{"compound": "BiPO4", "space_group": "P3221", "method": "G0W0@r²SCAN (with r²SCAN's spin-orbit coupling added)", "calculated G0W0+SOC direct band gap [eV]": 5.99, "calculated ΔE_g (direct minus fundamental, SOC-corrected G0W0) [eV]": 0.11}
{"compound": "rhombohedral potassium iodate", "method": "G0W0@r²SCAN (with r²SCAN's spin-orbit coupling added)", "calculated G0W0+SOC direct band gap [eV]": 4.16, "calculated ΔE_g (direct minus fundamental, SOC-corrected G0W0) [eV]": 0.00}
{"compound": "BiAuO2", "space_group": "Cmcm", "method": "G0W0@r²SCAN (with r²SCAN's spin-orbit coupling added)", "calculated G0W0+SOC direct band gap [eV]": 1.70, "calculated ΔE_g (direct minus fundamental, SOC-corrected G0W0) [eV]": 0.72}
{"compound": "LuMg2SbO6", "space_group": "R3", "method": "G0W0@r²SCAN (with r²SCAN's spin-orbit coupling added)", "calculated G0W0+SOC direct band gap [eV]": 6.11, "calculated ΔE_g (direct minus fundamental, SOC-corrected G0W0) [eV]": 0.13}
{"compound": "Li2HgOBr2", "space_group": "#36", "method": "G0W0@r²SCAN (with r²SCAN's spin-orbit coupling added)", "calculated G0W0+SOC direct band gap [eV]": 4.87, "calculated ΔE_g (direct minus fundamental, SOC-corrected G0W0) [eV]": 0.04}
{"compound": "TlSbO3", "space_group": "P-31c", "method": "G0W0@r²SCAN (with r²SCAN's spin-orbit coupling added)", "calculated G0W0+SOC direct band gap [eV]": 4.43, "calculated ΔE_g (direct minus fundamental, SOC-corrected G0W0) [eV]": 0.00}
{"compound": "Ga3BO6", "space_group": "#62", "method": "G0W0@r²SCAN (with r²SCAN's spin-orbit coupling added)", "calculated G0W0+SOC direct band gap [eV]": 5.85, "calculated ΔE_g (direct minus fundamental, SOC-corrected G0W0) [eV]": 0.10}
{"compound": "Cs2O2 (cesium peroxide)", "space_group": "#71", "method": "G0W0@r²SCAN (with r²SCAN's spin-orbit coupling added)", "calculated G0W0+SOC direct band gap [eV]": 4.00, "calculated ΔE_g (direct minus fundamental, SOC-corrected G0W0) [eV]": 0.05}